trigonal S3 Sc2 Y1 [P-3m1, trigonal] by PET-OMat-S (machine-learned potential) -> single-crystal elastic constant C44 68.47 GPa, νH 0.325, longitudinal sound velocity vl (polycrystalline) 6.035 km s⁻¹, polycrystalline transverse sound velocity 3.073 km s⁻¹, Debye temperature from elastic wave velocities 384.9 K
hexagonal Ag2 V1 [P6/mmm, hexagonal] by SevenNet-0 (machine-learned potential) (remark: not the ground state) -> single-crystal elastic constant C44 14.26 GPa, νH 0.365, longitudinal sound velocity vl (polycrystalline) 4.421 km s⁻¹, polycrystalline transverse sound velocity 2.037 km s⁻¹, Debye temperature from elastic wave velocities 267.0 K
Hg6S4SeTe [P3m1] by PET-OMat-S (machine-learned potential) -> single-crystal elastic constant C44 12.54 GPa, νH 0.352, longitudinal sound velocity vl (polycrystalline) 2.909 km s⁻¹, polycrystalline transverse sound velocity 1.391 km s⁻¹, Debye temperature from elastic wave velocities 151.3 K
tetragonal C1 Co1 Pd1 Y2 [P4/mmm, tetragonal] by PET-OMat-S (machine-learned potential) -> single-crystal elastic constant C44 28.36 GPa, νH 0.303, longitudinal sound velocity vl (polycrystalline) 5.210 km s⁻¹, polycrystalline transverse sound velocity 2.771 km s⁻¹, Debye temperature from elastic wave velocities 353.0 K
cubic Co1 In1 Ir1 Lu1 [F-43m, cubic] by HSE06 -> single-crystal elastic constant C44 104.0 GPa, νH 0.259, longitudinal sound velocity vl (polycrystalline) 4.514 km s⁻¹, polycrystalline transverse sound velocity 2.574 km s⁻¹, Debye temperature from elastic wave velocities 332.8 K
tetragonal Pd1 Sr2 [I4/mmm, tetragonal] by SevenNet-l3i5 (machine-learned potential) -> single-crystal elastic constant C44 9.25 GPa, νH 0.318, longitudinal sound velocity vl (polycrystalline) 3.119 km s⁻¹, polycrystalline transverse sound velocity 1.610 km s⁻¹, Debye temperature from elastic wave velocities 163.7 K
Fe2Mn2Al [R-3m] by PET-OMat-S (machine-learned potential) -> single-crystal elastic constant C44 68.27 GPa, νH 0.281, longitudinal sound velocity vl (polycrystalline) 5.996 km s⁻¹, polycrystalline transverse sound velocity 3.307 km s⁻¹, Debye temperature from elastic wave velocities 483.2 K
In4Al3P4Sb3 [R3m] by PBEsol -> single-crystal elastic constant C44 25.23 GPa, νH 0.292, Vickers hardness (empirical model) 4.326 GPa, longitudinal sound velocity vl (polycrystalline) 4.630 km s⁻¹, polycrystalline transverse sound velocity 2.510 km s⁻¹, Debye temperature from elastic wave velocities 278.5 K